LaNbO3 (Pm-3m) / DFT (PBEsol) / density of states within about 0.2 eV of the Fermi level: 0.463 states/eV per atom / shear modulus (Hill average): 41.66 GPa / Young's modulus (Hill average): 117.0 GPa / elastic constant C11: 371.7 GPa / elastic constant C12: 119.0 GPa / elastic constant C44: 15.31 GPa
SnGe (No. 119), (001) plane strained biaxially by +2.4% / GFN1-xTB (tight binding) / energy relative to the unstrained cell: 7.069 meV/atom / mean in-plane stress, positive in tension: 1.528 GPa